Calculated properties

According to r²SCAN+rVV10, dilute-limit Al incorporation in hexagonal Sb<sub>2</sub>Te (P-3m1) (remark: it replaces Sb; with a chemical potential of 0.0 eV for the replaced atom) has a solution energy relative to the elemental solute of -0.59 eV.